wurtzite AlN (space group P63mc), Au on Al's site, charge +1, spin 3/2, about C3v symmetry, nucleus: Al with 4 N at 1.87 to 1.91 Å, 3.15 Å from the atom with the most spin, mean of 3 alike | r2SCAN on HSE06 geometries (remark: the isotropic part lacks core polarization) | isotropic ²⁷Al HFCC -3.20 MHz | b(²⁷Al) = (A$_∥$ − A$_{iso}$)/2 0.47 MHz
alpha-aluminium oxide, Ta$_{\mathrm{Al}}$, charge +1, spin 1/2, about C1 symmetry, nucleus: Al with 6 O at 1.85 to 1.98 Å, 3.59 Å from the atom with the most spin | PBEsol on HSE06 geometries (remark: the isotropic part lacks core polarization) | isotropic ²⁷Al HFCC 21.0 MHz | b(²⁷Al) = (A$_∥$ − A$_{iso}$)/2 1.16 MHz